Simulation summary

[LAK on r2SCAN geometries] amorphous indium gallium oxide with an atomic In:Ga ratio of 1:2, Ga atom (bonded to 4 O; 2.70 Å from the defect) at interstitial H (charge +1; as a hydroxyl; nearest metals Ga at 2.5 Å, In at 2.6 Å, Ga at 2.7 Å, Ga at 2.8 Å and In at 3.2 Å) (remark: such values missed their lab check; a learned potential made the glass): quadrupole coupling C_Q of ⁷¹Ga = 12.7 MHz
[RPBE//rev-vdW-DF2] loss of one F atom from adsorbed SiF₂N(CH₃)₂ to the Co/Si-terminated CoSi₂(110) surface, leaving SiFN(CH₃)₂* and F* (remark: the top lies below the separated reactants or products): activation barrier from the adsorbed reactant = 0.35 eV
[LAK on r2SCAN geometries] amorphous gallium zinc oxide with an atomic Ga:Zn ratio of 1:5, O atom (bonded to 1 Ga and 2 Zn at 1.82 to 1.89 Å), defect-free quenched configuration #6 (remark: such values missed their lab check; a learned potential made the glass): quadrupole coupling C_Q of ¹⁷O = 3.19 MHz
[transition-state theory on r2SCAN+rVV10] amorphous CaMgSi2O6, reaction Si-O + NH3 → Si-NH2 + H-O of one molecule with one Si-O bond, at one 1.65 Å bond picked for a low product, with the attacked Si bonded to 4 O, and the leaving O to 1 Si and 2 Mg at angles of 113° and 125° to the bond (remark: not checked against measurements; a learned potential made the glass; other bonds change too; may be several orders of magnitude too high; the search is unsure in glasses with a metal; includes the molecule's move from another atom, where it may react more easily; no tunnelling or back reaction): log10 of the rate constant in s⁻¹ (once the molecule is beside the bond, 25 °C) = -25.3
[PBEsol] polar orthorhombic (Pca21) Hf0.5Zr0.5O2 with Sc on 9.38% of the cation sites and P on 9.38% of the cation sites, stress-free, one quasi-random Hf13Zr13Sc3P3O64 cell, lowest unconstrained path found for polarization reversal in 32 formula units (remark: not checked against measurements; may be too low): switching barrier = 67.5 meV per formula unit
[r2SCAN] hexagonal GaN, In-on-Ga substitution next to a H interstitial, in the q = +1 charge state: Bader charge of N (mean over 2 atoms 3.4 Å from the defect's centre) = -1.61 e, Bader charge of N (mean over 2 atoms 3.5 Å from the defect's centre) = -1.62 e, Bader charge of Ga (mean over 3 atoms 4.0 Å from the defect's centre) = 1.61 e
[PBEsol] Ni1 Si1 (space group Pnma, orthorhombic), random substitution of silicon by hafnium, c = 3.1/100 per lattice site, or 6% relative to Si sites only (remark: many defects may have changed form on relaxing): density = 6.64 g/cm³, volume change from the perfect crystal with as many sites (uncertain by 0.5 points or more) = 1.7 %
[r2SCAN] 4H-SiC, Sc-on-Si substitution next to the C self-interstitial, lowest formation energy configuration for each q (remark: not checked against measurements): transition level above valence band (+1/0) = 1.22 eV, pressure coefficient of the transition level's height above the valence band (+1/0) = 1 meV/GPa, pressure coefficient of the transition level's depth below the conduction band (+1/0) = 1 meV/GPa
[HSE06] zincblende InP (space group F4̄3m, cubic), Si-on-In substitution next to a vacancy on the In sublattice, charge -1, spin 1/2, about C1 symmetry, nucleus: Si with 4 P at 2.24 to 2.33 Å, part of the defect, 4.98 Å from the atom with the most spin (remark: the isotropic part lacks core polarization): principal ²⁹Si hyperfine value (smallest in size) = 0.44 MHz, principal ²⁹Si hyperfine value (middle in size) = 0.73 MHz, principal ²⁹Si hyperfine value (largest in size) = 0.82 MHz
[r2SCAN ΔSCF on r2SCAN+rVV10 geometries] clean Mo(110), C atom (bonded to 3 H and N; one of 4 alike) of intact adsorbed SiMe2(NMe2)2, surface coverage 0.89 nm⁻² (remark: not checked against measurements; at best metastable, as a reacted form is lower): core-level C 1s binding-energy shift (relative to C bonded to 3 H and N in gaseous SiMe2(NMe2)2, after adding the adsorbate-free surface's work function) = -0.32 eV
[PBEsol ΔSCF on r2SCAN+rVV10 geometries] chlorinated rutile TiO2(110), with 2.6 terminal Cl and 2.6 bridging Cl per nm², surface Ti atom (bonded to 5 O, and to F of the adsorbate; 2.4 Å below the adsorbate-free surface's top heavy atom) beside reacted F2 (split into 2 × F (on Ti)), surface coverage 0.87 nm⁻² (remark: its lab check passed, but had no case like this; its calibration, in a metal, may not carry over; other products may be lower; less sure for a transition metal in a compound): core-level Ti 2p3/2 binding energy (from the vacuum level of the adsorbate-free surface, calibrated to one measured line) = 463.74 eV
[r2SCAN ΔSCF] amorphous gallium zinc oxide with an atomic Ga:Zn ratio of 2:1, O atom (neighbours Ga at 1.86 Å (which has 4 O), Ga at 1.87 Å (4 O), Ga at 1.91 Å (4 O)), defect-free quenched configuration #7 (remark: not checked against measurements; a learned potential made the glass): core-level O 1s binding-energy shift (relative to its element's mean in the defect-free film) = 0.37 eV
[PBE0-D3(BJ)//ωB97X-D3(BJ)] the gas-phase ion-pair formation e⁻ + SeCl(NEt2) → SeCl⁻ + NEt2⁺ (rearranged) + e⁻ (remark: not checked against measurements): thermochemical threshold energy at 0 K = 5.09 eV
[r2SCAN] Ni at the Cu(111)/α-quartz SiO₂(0001) coincidence interface with O-terminated SiO₂, areal solute density 1/0.66 nm⁻², commensurate 4:1 surface cells, θ = 0°, ε(SiO₂) = 2.8%, 2.8% (remark: not checked against measurements; an idealized interface, with no sites tried inside the SiO2; the conductor would break within itself first; the bare oxygen-rich face may have a lower form): free-surface segregation energy from a substitutional site in bulk Cu (negative if bound) (solute on the Cu fracture surface) = -0.11 eV
[PBEsol] hydrogen diffusion along the CSL heterointerface of Mo(110) and N-terminated TiN(111), commensurate 14:13 interface supercell, rotated 0.8°, TiN strained 0.2%/-2.7% (remark: the same calculation in r2SCAN missed its lab check; an idealized interface): migration barrier of the interstitial H (along [-111]) = 0.76 eV, migration barrier of the interstitial H (along [1-12]) = 0.76 eV
[ωB97X-D3(BJ)] TiH₃F + BH₃ → TiH₄ + BH₂F (gas-phase ligand exchange): Ti-H distance (new bond in the first product) = 1.69 Å, Ti-H Mayer bond order (new bond in the first product) = 0.97, Hirshfeld charge on the Ti in the first product = 0.57 e, B-F distance (new bond in the second product) = 1.32 Å, B-F Mayer bond order (new bond in the second product) = 1.21, Hirshfeld charge on the B in the second product = 0.26 e